DFT results

[r²SCAN] MgCuBi₂Ba₂F₁₄ (C2/c): Cu–F nearest-neighbor distance = 1.91 Å, Mg–F nearest-neighbor distance = 1.91 Å, Bi–F nearest-neighbor distance = 2.20 Å, Ba–F nearest-neighbor distance = 2.64 Å
[r²SCAN] ScZrGa4 (Imm2): dNN(Ga–Ga) = 2.50 Å, Sc–Ga nearest-neighbor distance = 2.88 Å, Zr–Ga nearest-neighbor distance = 2.92 Å
[r²SCAN] Pt₈In₂As (platinum indium arsenide) (P4/mmm): plasma energy ħω_p = 3.13 eV, r.m.s. Fermi speed = 3.45 ×10⁵ m/s, figure of merit ρ0λ = 21.5 ×10⁻¹⁶ Ω m², lowest plasma frequency ωp = 2.77 eV, maximum plasma energy ħω_p = 3.30 eV, resistivity–mean free path product along the best axis = 20.4 ×10⁻¹⁶ Ω m²
[r²SCAN] AgAuZn₃ intermetallic (Cmcm): Bader volume averaged over Ag sites = 18.7 Å3, Bader volume averaged over Au sites = 22.7 Å3, Bader volume averaged over Zn sites = 13.3 Å3
[r²SCAN] Y₃Ir₂Ga₂ intermetallic (Pbcm): plasma energy ħω_p = 2.29 eV, r.m.s. Fermi speed = 2.83 ×10⁵ m/s, figure of merit ρ0λ = 29.4 ×10⁻¹⁶ Ω m², lowest plasma frequency ωp = 1.79 eV, maximum plasma energy ħω_p = 2.97 eV, resistivity–mean free path product along the best axis = 19.8 ×10⁻¹⁶ Ω m²
[r²SCAN] Na₂RuO₄ (sodium ruthenium oxide) (P2₁/c): Ru–O nearest-neighbor distance = 1.76 Å, Na–O nearest-neighbor distance = 2.32 Å
[r²SCAN+U] paramontroseite VO₂ (Pnma): spin splitting between the valence band edges = 1.33 eV, E_CBM(opposite spin) − E_CBM = 0.83 eV
[r²SCAN] Ag2ZrF6 (P21/c): silver electric field gradient (Vzz) = 3.29 ×10²¹ V/m², η of the EFG at Ag = 0.70, zirconium electric field gradient (Vzz) = 3.62 ×10²¹ V/m², η of the EFG at Zr = 0.38, magnitude of CQ(Zr) = 15.4 MHz, highest nuclear quadrupole resonance frequency of zirconium = 4.50 MHz
[r²SCAN] CaMg2Ga6 (Immm): mean imaginary part of the interband dielectric function from 800 to 2500 nm = 20
[r²SCAN+rVV10] TlZnI₃ (thallium zinc iodide) (P1): calculated energy band gap = 3.41 eV
[r²SCAN+U shifted to the HSE06 gap] Na₂AgUCl₈ (sodium silver uranium chloride) (P2/m): real part of the refractive index for E ∥ b at 589 nm = 1.58, refractive index at 589 nm at 19° to the c axis = 1.82, refractive index at 589 nm in a direction 14° from the a axis = 1.83
[r²SCAN] SrNi₂In₉ intermetallic (P6/mmm): worst-axis ρ0λ = 19.6 ×10⁻¹⁶ Ω m²
[r²SCAN] Ca₂GaGe₃ (calcium gallium germanide) (Fmmm): spectral extent of optical hyperbolicity = 0.00 eV, mean imaginary part of the interband dielectric function from 800 to 2500 nm = 25
[r²SCAN+rVV10] Nb₂Rb₂P₂S₁₁ (P2₁/m): S 3p-band center vs. VBM (occupied states) = -3.06 eV
[r²SCAN] Ni₃Ir₇ intermetallic (C2/m): saturation magnetization = 0.43 T, Fermi-level spin polarization = -10 %
[r²SCAN] SrPdCuGa intermetallic (R3m): reflectance at 450 nm = 47 %, reflectance at 550 nm = 55 %, reflectance at 633 nm = 69 %, reflectance at 650 nm = 70 %
[r²SCAN] BaTi₂O₅ (barium titanium oxide) (C2): effective mass of holes in the b direction = 1.7 mₑ, effective hole mass along the crystallographic c axis = 5.9 mₑ
[r²SCAN] Au₈In₂Sb (gold indium antimonide) (P-1): indium electric field gradient (Vzz) = -5.41 ×10²¹ V/m², η of the EFG at In = 0.44, magnitude of CQ(In) = 101 MHz, highest nuclear quadrupole resonance frequency of indium = 16.6 MHz, antimony electric field gradient (Vzz) = -10.6 ×10²¹ V/m², η of the EFG at Sb = 0.61
[r²SCAN] NaPtPaSe3 (Cmcm): average electron effective mass = 12.00 mₑ
[r²SCAN] Ba3La4O9 (R3): stiffness matrix element C11 = 147 GPa, stiffness matrix element C12 = 81.6 GPa, stiffness matrix element C13 = 58.4 GPa, stiffness matrix element C33 = 154 GPa, stiffness matrix element C44 = 23.4 GPa, stiffness matrix element C14 = 1.5 GPa
[r²SCAN] La₂In₃Al₂ intermetallic (C2/m): volume-specific absorption cross-section σ_abs/V of a small sphere in H₂O (400–700 nm) = 13 μm²/μm³, volume-specific absorption cross-section σ_abs/V of a small sphere in H₂O (700–1350 nm) = 3.9 μm²/μm³
[r²SCAN] AgCuHfSe₃ (silver copper hafnium selenide) (Cmcm): Bader volume averaged over Ag sites = 19.7 Å3, Bader volume averaged over Cu sites = 12.7 Å3, Bader volume averaged over Hf sites = 13.2 Å3, Bader volume averaged over Se sites = 26.2 Å3
[r²SCAN+rVV10 shifted to the HSE06 gap] TcTl₂I₄Cl₂ (C2/m): refractive index at 589 nm in a direction 52° from the a axis = 2.77, refractive index at 589 nm at 13° to the c axis = 3.29, real part of the refractive index for E ∥ b at 589 nm = 3.45
[r²SCAN] MnNiIr₆ intermetallic (P4/mmm): bare Drude plasma energy = 6.13 eV, minimum Drude plasma frequency over polarization directions = 5.98 eV, −ε1/ε2 at 633 nm = 0.27, αs (opaque sample) = 25 %, fraction of daylight transmitted by a 10-nm-thick film = 8 %, spectral extent of optical hyperbolicity = 0.00 eV